Computed values

Task: estimate the LAK on r2SCAN geometries result for an O atom (neighbours Ga at 1.89 Å (which has 4 O), Zn at 1.89 Å (2 O), Zn at 1.97 Å (4 O); 3.33 Å from the defect) at an O vacancy (charge +1; the missing O was bonded to 2 In and 1 Zn; nearest metals Zn at 1.9 Å, In at 2.3 Å, In at 2.5 Å, Ga at 3.1 Å and Ga at 3.8 Å) in low-density a-InGaZnO4 (ρ = 5.24 g/cm³) (remark: not checked against measurements; a learned potential made the glass; this form is never the stable one in HSE06).
Answer: ¹⁷O Fermi contact term -54.8 MHz, ¹⁷O hyperfine tensor eigenvalue closest to zero -45.8 MHz, ¹⁷O hyperfine principal value (intermediate in magnitude) -46.3 MHz and ¹⁷O hyperfine tensor eigenvalue of greatest magnitude -72.2 MHz

Task: estimate the LAK on r2SCAN geometries result for an O atom (neighbours Ga at 1.80 Å (which has 3 O), Zn at 1.93 Å (4 O), In at 2.18 Å (6 O); 4.39 Å from the defect) at an O vacancy holding one H (charge 0; as H on metal; the missing O was bonded to 1 In and 2 Ga; nearest metals Ga at 1.9 Å, In at 2.1 Å, Ga at 2.6 Å, Zn at 2.7 Å and In at 3.3 Å) in amorphous 1:2:1 indium-gallium-zinc oxide (remark: not checked against measurements; a learned potential made the glass; this form is never the stable one in HSE06).
Answer: ¹⁷O Fermi contact term -28.4 MHz, ¹⁷O hyperfine tensor eigenvalue closest to zero -19.8 MHz, ¹⁷O hyperfine principal value (intermediate in magnitude) -20.5 MHz and ¹⁷O hyperfine tensor eigenvalue of greatest magnitude -45.0 MHz

Task: estimate the r²SCAN result for an O atom (neighbours Zn at 2.00 Å (which has 5 O), In at 2.21 Å (6 O), In at 2.24 Å (6 O), Zn at 2.36 Å (6 O); 2.41 Å from the defect) at interstitial H (charge 0; as H on metal; nearest metals Zn at 1.7 Å, In at 2.1 Å, In at 2.4 Å, In at 3.0 Å and In at 3.3 Å) in amorphous In-Zn mixed oxide with a molar In-to-Zn ratio of 1:1 (remark: a learned potential made the glass; the structure isn't a minimum in HSE06; this form is never the stable one in HSE06).
Answer: ¹⁷O Fermi contact term -32.2 MHz, ¹⁷O hyperfine tensor eigenvalue closest to zero -6.5 MHz, ¹⁷O hyperfine principal value (intermediate in magnitude) -7.0 MHz and ¹⁷O hyperfine tensor eigenvalue of greatest magnitude -83.2 MHz

Task: estimate the HSE06 on r2SCAN geometries result for an O atom (neighbours Ga at 1.97 Å (which has 5 O), Ga at 2.01 Å (4 O), Zn at 2.03 Å (5 O), In at 2.14 Å (6 O); 2.66 Å from the defect) at an O vacancy (charge +1; the missing O was bonded to 1 In and 2 Ga; nearest metals Ga at 1.8 Å, Ga at 1.8 Å, In at 2.5 Å, Ga at 3.0 Å and Zn at 3.2 Å) in amorphous In-Ga-Zn oxide (In:Ga:Zn = 1:3:2) (remark: not checked against measurements; a learned potential made the glass; this form is never the stable one in HSE06).
Answer: ¹⁷O Fermi contact term -34.5 MHz, ¹⁷O hyperfine tensor eigenvalue closest to zero -24.8 MHz, ¹⁷O hyperfine principal value (intermediate in magnitude) -24.9 MHz and ¹⁷O hyperfine tensor eigenvalue of greatest magnitude -53.7 MHz